DFT results

r2SCAN ΔSCF on r2SCAN+rVV10 geometries run on bare Al(111), surface Al atom (bonded to 2 Al, and to O and C of the adsorbate; 1.1 Å above the adsorbate-free surface's top heavy atom) beside the adsorbed product of the step OMe* → O* + CH3* (earlier: OMe is adsorbed alone), coverage 0.91 per nm² (remark: its lab check passed, but had no case like this; the product may have lower forms) finished: Al 2p3/2 binding energy (referenced to the Fermi level, calibrated to one measured line) = 73.01 eV, Al 2p3/2 binding energy shift relative to the substrate peak = 0.36 eV, Al 2p3/2 XPS shift due to initial-state effects, measured from the substrate's own peak = -0.02 eV, ΔBE_final(Al 2p3/2) vs. substrate peak = 0.38 eV
r2SCAN ΔSCF on r2SCAN+rVV10 geometries run on bare Ge(100), with buckled dimers (p(2×2)), Al atom (in C4H10AlO; bonded to O and C, and to 2 Ge of the surface) of the adsorbed product of the step AlMe2(OiPr) → AlMe(OiPr)* + Me*, coverage 0.78 per nm² (remark: its lab check passed, but had no case like this; its calibration, in a metal, may not carry over; the product may have lower forms) finished: E_B(Al 2p3/2) (adsorbate-free surface E_vac = 0, calibrated to one experimental line) = 78.69 eV